V_O–F complex near the a-La2O3/a-SiO2 interface, depth in a-La2O3 = 3.1 Å, relative to interface 1 by DFT-HSE06 (remark: one site in one model; a lower structure may be missing; not checked against measurements) -> binding energy (positive if bound) relative to interstitial F 5.2 Å into the amorphous La2O3, Fermi level at the VBM of amorphous La2O3 0.56 eV, Eb (positive if bound) vs. interstitial F 5.2 Å into amorphous La2O3, EF at mid-gap of amorphous La2O3 0.56 eV
monoclinic HfO2 (P21/c), Ba on Hf's site next to Ta on Hf's site, charge -2, spin 1/2, about C1 symmetry, nucleus: Ta with 7 O at 1.94 to 2.35 Å, part of the defect and with the most spin by DD-PBE0 on HSE06 geometries (remark: transition-metal guests' couplings missed their lab check; the orbital term is left out, and may be large; the isotropic part lacks core polarization) -> dipolar hyperfine coupling constant of ¹⁸¹Ta (T in A∥ = a_iso + 2T) -70.9 MHz
InSb (F-43m) with Zn on 1.56% of the In sites (2.3×10²⁰ cm⁻³), periodic array of neutral dopants, at the undoped r2SCAN+rVV10 lattice, no spin-orbit coupling by TASK on r2SCAN geometries (remark: not checked against measurements) -> valence-band shift ΔEv relative to the undoped crystal, aligned at the host cores 0.029 eV, retained spectral weight at the valence band maximum (VBM) 99 %, zinc character of the valence band edge 0.5 %, doping-induced conduction band edge shift (aligned at the host cores) 0.027 eV, band-unfolding weight of the CBM state 100 %, Zn contribution to the conduction band minimum 0.6 %
cubic Y2O3 (Ia-3, cubic), Ge at the Y position, Y site, CN = 6 (O), d_avg = 2.28 Å, M = 1 μB (q = -2), 0 μB (q = -3) by DFT-r2SCAN (remark: such energies were too low in their lab check) -> vertical absorption energy for exciting an electron from the defect at charge -3 to the conduction band 1.00 eV
alpha-quartz SiO2 (P3_221, trigonal), Sn at the Si position adjacent to Sn at the Si position, charge state -1, total spin 1/2, approximate point group C1 by PBEsol on HSE06 geometries (remark: a lower, rearranged state exists) -> net spin magnetization summed over all O sites 0.63 electrons, net spin magnetization summed over all Si sites 0.02 electrons, net spin magnetization summed over all Sn sites 0.35 electrons
Cl/β-Si3N4(0001) (reconstructed, no other adsorbates, Cl coverage 12.0 nm⁻²), simulation cell with a 1.50 nm² cross-section parallel to the surface by r2SCAN+rVV10 (remark: a rebuilt layer, which a real surface needn't reach) -> average Bader charge, before surface modification, on surface Si atoms that receive 1 added Cl 3.18 e, final-state mean Bader charge of surface silicon bonded to 1 added Cl 3.15 e, mean Si–N back-bond length before modification, for back bonds that stay intact, surface Si bonded to 1 of the added Cl 1.774 Å, ⟨d(Si–N)⟩ of the intact back bonds after modification for surface Si bonded to 1 of the added Cl atoms 1.732 Å
wurtzite GaN (P63mc), Mn on Ga's site next to P on N's site, charge +2, spin 1, about C3v symmetry, nucleus: Mn with 3 N at 1.80 Å and 1 P at 2.16 Å, part of the defect and with the most spin by PBEsol on HSE06 geometries -> site spin magnetisation (Voronoi-cell integration) 1.782 electrons
Ta in place of one Ni atom 3.4 Å below the ferromagnetic Ni(100) surface by r2SCAN+rVV10 on rescaled rev-vdW-DF2 geometries (remark: the same calculation in rev-vdW-DF2 missed its lab check on pure metals) -> energy to replace one nickel atom with tantalum, using solid tantalum and ferromagnetic solid nickel as reservoirs -0.49 eV, energy change on moving the impurity to this site from an equivalent site 5.2 Å below the surface 0.09 eV